{"compound": "L21 TiRu2Al", "method": "PET-OMAD-S (machine-learned potential)", "atomic volume [Å³ per atom]": 14}
{"compound": "Rh3NiGa2", "space_group": "P2/m, no. 10", "system": "in the Rh3PtGa2 lattice", "method": "PBEsol", "density of states within about 0.2 eV of the Fermi energy [states/eV per atom]": 0.965, "spin polarization P close to the Fermi level [%]": -6.89, "largest single-site spin moment (m_max) [μ_B]": 0.196}
{"compound": "Rb2MgThSe4", "space_group": "P2/m, no. 10", "method": "PET-OMat-S (machine-learned potential)", "remark": "without LO-TO splitting", "maximum zone-center phonon frequency (no LO-TO splitting) [cm^-1]": 213}
{"compound": "ZrRuC", "space_group": "P-62m, no. 189", "method": "PET-OMAD-S (machine-learned potential)", "lowest optical phonon frequency at Γ (imaginary shown as negative) [cm^-1]": 157.8}
{"compound": "SnPb4Ge5", "space_group": "R3m", "method": "MS-B86bl", "density of states within about 0.2 eV of the Fermi energy [states/eV per atom]": 0.141}
{"compound": "CaAuAl", "space_group": "P4/nmm, no. 129", "method": "PET-MAD-S 1.6 (machine-learned potential)", "stiffness matrix element C44 [GPa]": 34.38, "ν (Hill average)": 0.304, "longitudinal sound velocity v_l (polycrystalline) [km s⁻¹]": 3.851, "shear sound speed (polycrystalline) [km s⁻¹]": 2.043, "θ_D from the mean sound velocity [K]": 241.3}
{"compound": "CdZn5STe5", "space_group": "Cm, no. 8", "method": "HSE06", "average distance between Te and its 4 nearest neighbours [Å]": 2.686}
{"compound": "ZrAgZn", "space_group": "P-6m2, no. 187", "method": "HSE06", "calculated energy gap [eV]": 0.0}
{"compound": "AlB2-type TiB2", "space_group": "P6/mmm", "system": "-0.75% uniaxial strain along [11-20]", "method": "PBEsol", "lowest optical phonon frequency at Γ (imaginary shown as negative) [cm^-1]": 524.1}
{"compound": "ordered Zr0.5Ti0.5C", "space_group": "P-3m1, no. 164", "method": "PET-OMat-S (machine-learned potential)", "atomic volume [Å³ per atom]": 12}
{"compound": "Heusler FeCo2Ge", "method": "TM", "density of states within about 0.2 eV of the Fermi energy [states/eV per atom]": 0.688, "mean magnitude of the group velocity on the Fermi surface [10⁵ m/s]": 3.048, "spin polarization P close to the Fermi level [%]": -51.40, "largest single-site spin moment (m_max) [μ_B]": 2.932}
{"compound": "KRhO2", "space_group": "P63/mmc, no. 194", "method": "PBEsol", "remark": "without LO-TO splitting", "maximum zone-center phonon frequency (no LO-TO splitting) [cm^-1]": 524}